crystal; case; theory; remark; result
beta-silicon nitride; B dopant on a Si site next to antisite Si on the N sublattice, 3-coordinate N site, mean N–Si bond length 1.73 Å, spin-only moments 1 μB (charge +1) and 0 μB (charge 0); HISS; "the same atoms are lower as another defect; such values missed their lab check"; "ΔE_rel at q = +1, initial geometry q = 0 1.06 eV; S (q = +1, from the q = 0 geometry) 13; effective harmonic phonon energy of the q = +1 potential energy curve in the +1/0 configuration coordinate diagram 72 meV; ΔE_rel at q = 0, initial geometry q = +1 1.21 eV; S (q = 0, from the q = +1 geometry) 13; effective harmonic phonon energy of the q = 0 potential energy curve in the +1/0 configuration coordinate diagram 89 meV"
ferroelectric orthorhombic hafnium oxide; Al dopant on a Hf site, spin state with total moment 1 μB for defect charge 0 and 0 μB for defect charge -1; DD-r2SCAN; "the same atoms are lower as another defect; such values missed their lab check"; "ΔE_rel at q = 0, initial geometry q = -1 1.36 eV; S (q = 0, from the q = -1 geometry) 43; effective harmonic phonon energy of the q = 0 potential energy curve in the 0/-1 configuration coordinate diagram 27 meV; ΔE_rel at q = -1, initial geometry q = 0 1.55 eV; S (q = -1, from the q = 0 geometry) 45; effective harmonic phonon energy of the q = -1 potential energy curve in the 0/-1 configuration coordinate diagram 31 meV"